Simulation summary

crystal; symmetry; case; functional; remark; result
Au; Fm-3m, No. 225; unsupported 1.19-nm-thick nanosheet with (111) faces, made, thickness: 5 atomic layers, top-side adsorbate: ordered H at 6.8 atoms/nm², temperature: 300 K, transport direction: [10-1]; PBEsol on rescaled r2SCAN geometries; not checked against measurements; "G_ball/W 10.1 G₀/nm; Sharvin conductance per unit cross section G_Sh/A 0.666 ×10¹⁵ S/m²; ballistic conductance per unit area normalised by its bulk value 0.725; bulk-normalized conductivity (CRTA, same τ as bulk) 0.559; G_bal/G_bal,clean along the same crystal direction 0.709"
gaseous WOCl4(C2H4); -; name: tetrachloro(ethylene)oxotungsten; G0W0@ωB97X-D3(BJ)//ωB97X-D3(BJ); not checked against measurements; "binding energy of the occupied level numbered 1 from the HOMO, degenerate sets counted once 10.9 eV; binding energy of the occupied level numbered 2 from the HOMO, degenerate sets counted once 11.0 eV; binding energy of the occupied level numbered 3 from the HOMO, degenerate sets counted once 11.7 eV; binding energy of the occupied level numbered 4 from the HOMO, degenerate sets counted once 11.9 eV; binding energy of the occupied level numbered 5 from the HOMO, degenerate sets counted once 13.0 eV; binding energy of the occupied level numbered 6 from the HOMO, degenerate sets counted once 13.3 eV"
β-Si3N4(0001) covered with NH2 (6.0 nm⁻²) and NH (6.0 nm⁻²); -; "band of the Si-N stretch of NH2 bonded to Si (the higher in wavenumber of 2 such; 2 modes per cell) at the reacting site after the step N-H* + Hf(NMe2)4 → N-Hf(NMe2)3* + HNMe2, 1.5 nm² per periodic cell"; rev-vdW-DF2; "such values missed their lab check in r2SCAN+rVV10; the product may have lower forms"; harmonic vibrational frequency (intensity-weighted average) 838 1/cm
vacuum-separated Hf0.5Zr0.5O2 (100) slab containing 6 cation planes and constructed from the nonpolar orthorhombic structure (space group Pbcn); -; 1 NH-for-O substitution(s) per 30 Å² surface cell on each side, layer-by-layer Hf/Zr ordering, indices of the 4.9 × 5.7 × 5.2 Å bulk cell; r2SCAN+rVV10; "not checked against measurements; the bare film is only metastable; it may have no barrier to the lower form; sensitive to the arrangement of H; only metastable"; ionisation energy change ΔIE from the bare film (bulk band-edge reference, two-face average) -1.13 eV
five-coordinate site of α-AlF3(01-12); -; "ligand transfer F* + SiCl4 → Cl* + SiFCl3, which hands Cl to a top Al atom (originally bonded to 5 F; already with 1 Cl in place of as many F), 1.92 nm² slab cell"; r2SCAN+rVV10; other bonds change too; "ZPE correction to E_a (from the adsorbed state) -0.01 eV; zero-point correction to the apparent activation barrier, measured from the separated reactants 0.02 eV"
O vacancy with added H and OH near the interface of SiO2 on Si(001) (model 2); -; Si side of interface 1, d = 0.8 Å; TASK; "one site in one model; shallow levels aren't counted; a lower structure may be missing"; stable defect charge state q from VBM to CBM of Si 0.00 e
p(2×2) asymmetric-dimer reconstruction of clean Ge(100); -; "C atom (bonded to 3 H and Pt; one of 3 alike) of intact adsorbed Pt(MeCp)Me3, adsorbate coverage of 0.78 per nm²"; r2SCAN on r2SCAN+rVV10 geometries; "partly dissociated, with a bond stretched by over 18%; at best metastable, as a reacted form is lower"; "Q_Bader of C (ground state) -0.05 e; final-state partial charge on C from Bader analysis, including the charge of the core hole -1.07 e; number of electrons gained by the adsorbate on core-hole formation from Bader analysis, which overestimates the charge transfer 0.49; max–min spread in initial-state C 1s chemical shifts among like atoms 0.32 eV"
(110) CuCl; -; reaction Cu* + DME(g) → Cu(DME)* (DME = 1,2-dimethoxyethane) at a top Cu atom (originally bonded to 3 Cl), 1.60 nm² slab cell; RPBE//r2SCAN+rVV10; "not checked against measurements; the whole slab distorted, so it may not be the real surface"; ΔE of ligand uptake 0.68 eV
Pb2ZrTiO6; R3m; interstitial Zn; hybrid DFT (HSE06); "a lower state may be missing; the host's gap is unsure; this method missed its lab check"; E_c − ε(+1/0) 0.16 eV
tetragonal PbTiO3; P4mm; K on Ti's site; DD-RSH-CAM; this charge state isn't settled; "nearest-neighbour K–O distance, charge state -1 2.38 angstrom; magnitude of the K displacement from its lattice site for defect charge -1 0.34 angstrom; nearest-neighbour K–O distance, charge state -3 2.31 angstrom; magnitude of the K displacement from its lattice site for defect charge -3 0.27 angstrom"
α-cristobalite SiO2(101) with 4.9 single silanols per nm²; -; "band of the Si-O stretch of OH bonded to Si (mixed with the motion of the slab's own bonds; 2 modes per cell) at the reacting site before the step O-HfCl3* + iPrOH → O-HfCl2(OiPr)* + HCl (earlier: HfCl4 binds at O-H and loses Cl as HCl), 1.6 nm² cell"; r2SCAN+rVV10; not checked against measurements; out-of-plane IR intensity per cell 15 km/mol
bare Cu(111); -; "C atom (bonded to O and 2 C; one of 2 alike) of intact adsorbed 2,2,6,6-tetramethyl-3,5-heptanedione (enol), coverage 0.67 per nm²"; RPBE ΔSCF on r2SCAN+rVV10 geometries; its lab check passed, but had no case like this; C 1s binding energy (referenced to the Fermi level, calibrated to one measured line) 285.69 eV
In-Ga-Zn oxide (amorphous, 2:1:2 metal atomic ratio); -; O atom (bonded to 3 In and 1 Zn at 2.06 to 2.23 Å), pristine structure from quench run 6; HSE06 on r2SCAN geometries; "such values missed their lab check; a learned potential made the glass"; ¹⁷O QCC (C_Q) -3.68 MHz
tetragonal SrTiO3; I4/mcm; Hg on Ti's site, net spin 1 μB at charge +1 and 0 μB at charge 0, in a metastable form at charge +1; HSE06 + one-dimensional multiphonon theory; "one charge is never the lowest (negative U); depends on the cell's size; may include a distortion of the host itself; from an extrapolated curve; such values missed their lab check badly, and real capture can be far faster"; "hole capture cross section by direct multiphonon emission at room temperature for the defect in charge state 0 2.7e-15 cm²; hole capture cross section by direct multiphonon emission at 150 K for the defect in charge state 0 4.1e-15 cm²; hole capture cross section by direct multiphonon emission at 450 K for the defect in charge state 0 2.1e-15 cm²; direct multiphonon hole capture coefficient at room temperature for the defect in charge state 0 1.8e-08 cm³/s; activation energy of the hole capture cross section near 300 K for charge state 0 -0.02 eV"
additional titanium atom in the amorphous Si4O5N2 matrix; -; in charge state +2, E_F = (E_VBM + E_CBM)/2, averaged over the most favourable site per cell; PBEsol on r2SCAN geometries; "not checked against measurements; a learned potential made the glass; charge or spin leaves the guest in some cells; an electronic state is unsure"; "solution energy with respect to elemental bulk Ti 2.06 eV; incorporation energy relative to an isolated Ti atom -3.77 eV"
Rh(CH2CHCH2)3(ads) → Rh(CH2CHCH2)2(CH2CHCH)(ads) + H(ads) on Rh(111) at an O precoverage of 10.2 nm⁻²; -; slab cell with a surface area of 1.57 nm²; harmonic transition-state theory on RPBE//rev-vdW-DF2; "any barrier to entering the layer is left out; may be too fast, as any rise to the separated fragments isn't counted"; common logarithm of the reaction probability per surface collision from the gas phase at 300 °C, layer blocking not included -15.6
the reaction Ir(C2H4)2(acac)* → Ir(C2H4)2* + acac* on Ir(211) precovered with 4.4 Al per nm²; -; 1.82 nm² cell, acac: acetylacetonate; harmonic transition-state theory on RPBE//rev-vdW-DF2; "the barrier may be far too high, as the path may not begin at the reactant's lowest pose; no saddle was found on the path; may be too fast, as any rise to the separated fragments isn't counted"; log10 γ at 300 °C, γ = reaction probability per gas-surface collision -0.2
interstitial H near the interface of amorphous Al2O3 on ZnO(11-20); -; distance to interface 1 = 2.7 Å, in a-Al2O3, CN(O) = 1 at q = +1, CN(Al) = 2 at q = -1; hybrid DFT (HSE06); "one site in one model; this method missed its lab check"; isotropic 17O hyperfine splitting constant of the atom bearing the most spin density, in the 0 charge state -51.4 MHz
a bilayer of BiTeBr (Br-Bi-Te from the bottom) on BiTeBr (Te-Bi-Br from the bottom) with its upper layer shifted 1/6 of the cell's long diagonal from AbC CbA stacking; -; sites lettered from the bottom, anions in capitals, AbC AcB is at 1/3; r2SCAN+rVV10; not checked against measurements; "total energy minus that of the AbC AcB-stacked structure 52.59 meV per unit cell; perpendicular distance between facing atomic planes of neighbouring layers 3.469 angstrom; dipole potential step (upper vacuum relative to lower vacuum) -2.6 mV"
H interstitial defect in the vicinity of the orthorhombic Hf0.5Zr0.5O2(100)/a-Al2O3 interface; -; 6.4 Å into the orthorhombic Hf0.5Zr0.5O2 from interface 1, bonded to 1 O at charge +1, bonded to 1 Hf + 2 Zr at charge -1, Fermi level at the VBM of orthorhombic Hf0.5Zr0.5O2, against H2 molecules; DFT (r2SCAN); "one site in one model; not checked against measurements"; "formation energy of the defect with charge q = +1 -1.81 eV; formation energy of the defect with charge q = -1 4.34 eV"
single Sn atom adsorbed at an A-type, square-microfaceted step of Zn(0001); -; -; DFT-PBEsol; the same calculation in r2SCAN+rVV10 missed its lab check on barriers; "activation energy for adatom hopping along the foot of the step 0.246 eV; interlayer hopping barrier E_a, upper step edge → lower terrace 0.570 eV; step-descent barrier by exchange, from the upper step edge 0.002 eV"
wurtzite GaN; P63mc; interstitial Pt, charge +1, spin 1/2, about C1 symmetry, nucleus: Ga with 4 N at 1.89 to 2.10 Å and 1 Pt at 2.45 Å, 2.45 Å from the atom with the most spin; DD-PBE0 on HSE06 geometries; the isotropic part lacks core polarization; "A_iso(⁶⁹Ga) -89.7 MHz; ⁶⁹Ga anisotropic hyperfine parameter b (A∥ = a + 2b) 2.99 MHz"
bare W(110); -; "surface W atom (bonded to 10 W, and to O of the adsorbate; level with the adsorbate-free surface's top heavy atom; one of 2 alike) beside the adsorbed product of the step OH* → O* + H* (earlier: OH is adsorbed alone), coverage 0.88 per nm²"; r2SCAN+rVV10; the product may have lower forms; "minimum W–W bond length 2.68 angstrom; d_max(W–W) 3.17 angstrom; substrate–adsorbate bond distance d(W–O) 2.02 angstrom"
baddeleyite-type HfO2; -; interstitial Cu atom paired with Ca at the Hf position, charge state -1; DFT (r2SCAN); -; "Bader charge of one O atom 1.6 Å from the defect center -1.26 e; Bader charge of one O atom 1.7 Å from the defect center -1.29 e; Bader charge of one O atom 2.5 Å from the defect center -1.29 e; Bader charge of one O atom 2.7 Å from the defect center -1.35 e; Bader charge of one O atom 2.9 Å from the defect center -1.35 e; q_Bader(O) for one atom 3.0 Å from the defect center (lower of 2 distinct values at this distance) -1.37 e"
interstitial O near the a-SiO2/a-InGaZnO4 interface (model 2); -; 1.1 Å from interface 2 in a-SiO2, coordinated by 1 In and 1 O in the +1 charge state and by 3 In in the -2 charge state; hybrid DFT (HSE06); "one site in one model; a metastable level; the glass itself may hold the carrier; includes a wider rearrangement of the stack; the defect moves or rebonds away from this site; not converged with the cell's size; this method missed its lab check; includes rebonding"; ΔQ between the relaxed geometries of charge states 0 and -1 32.2 amu^½ Å
amorphous indium gallium oxide with an atomic In:Ga ratio of 1:2; -; Ga atom (bonded to 5 O at 1.88 to 2.04 Å), pristine structure from quench run 8; HSE06 on r2SCAN geometries; "such values missed their lab check; a learned potential made the glass"; quadrupole interaction constant C_Q of the ⁷¹Ga nucleus -27.2 MHz
Nb in place of one Ru atom 0.7 Å below the Ru(10-10) surface; -; -; RPBE on rescaled rev-vdW-DF2 geometries; the same calculation in rev-vdW-DF2 missed its lab check on pure metals; "substitutional formation energy E_form (Nb supplied by solid niobium, Ru removed to solid ruthenium) -1.00 eV; energy of segregation from the corresponding site 4.6 Å deep to this site (negative if favorable) -0.41 eV"
Si–O bond cleavage in Si(OH)2F-OSi(OH)3 (a cluster model of SiO2) by H3PO4 in aqueous solution; -; 4 additional explicit water molecules, 1 M etchant, associative pathway, not the lowest path found; ωB97M-V/C-PCM//B3LYP-D4; this method missed its lab check; Δ‡G at 25 °C (greatest increase from the reactants or any preceding local minimum) 81.3 kJ mol⁻¹
the aqueous cleavage of the Si-Si bond of Si(OH)3-SiH2PH2 (a cluster model of phosphorus-doped silicon) by HF; -; 3 further explicit waters, etchant at 1 mol/L, associative path; r2SCAN-D4/SMD//B3LYP-D4; this method missed its lab check; "free energy of the pre-reaction complex with respect to the isolated reactants at 25 °C 14.8 kJ mol⁻¹; Gibbs energy of activation Δ‡G for TS1 measured from the isolated reactants (formation of the Si-F bond, 25 °C) 52.0 kJ mol⁻¹; G_rel of the 1st intermediate (adduct, T = 25 °C, referenced to separated reactants) 30.2 kJ mol⁻¹; Gibbs free energy of TS2 (Si–Si bond cleavage) relative to the separated reactants at 25 °C 70.0 kJ mol⁻¹; Gibbs free energy of the second intermediate (bond cleaved, new group on the central atom) relative to the separated reactants at 25 °C 47.2 kJ mol⁻¹; Gibbs energy ΔG of transition state 3 (hydrogen transfer step) with respect to infinitely separated reactants at 25 °C 41.3 kJ mol⁻¹"
gaseous Ti(OMe)4(NHMe2); -; name: (dimethylamine)tetramethoxotitanium; binary-encounter-Bethe (BEB) theory on G0W0 levels//ωB97X-D3(BJ); not checked against measurements; "Maxwellian-averaged ionization rate coefficient at an electron temperature of 2 eV 7.7e-16 m³/s; Maxwellian-averaged ionization rate coefficient at an electron temperature of 3 eV 6.3e-15 m³/s; Maxwellian-averaged ionization rate coefficient at an electron temperature of 5 eV 4.1e-14 m³/s; Maxwellian-averaged ionization rate coefficient at an electron temperature of 10 eV 2.2e-13 m³/s"
the aqueous oxidation of the Si-Si bond of SiH2-Si on an edge of a ten-atom cage cut from silicon and capped with H, as on a (100) face (a cluster model of silicon) by H2O2 with F⁻; -; 3 further explicit waters, etchant at 1 mol/L, its parts already together, multistep oxidation; ωB97M-V/C-PCM//B3LYP-D4; "this method missed its lab check; the change with temperature is unreliable"; per-bond log10 TST rate (rate in s⁻¹) for 1 M preassociated etchant at T = 80 °C -2.5
N on O's site near the interface of SiO2 on the polar faces of GaN; -; 6.0 Å into the amorphous SiO2 from interface 2, the N face, (000-1), of GaN against SiO2, at a site bonded to 2 Si; hybrid DFT (HSE06); one site in one model; "total spin moment in charge state -1 0.00 Bohr magnetons; closest-neighbor bond length of the N atom, to Si, charge state -1 1.615 angstrom; intrinsic atomic orbital (IAO) partial charge of N in charge state -1 -1.25 e"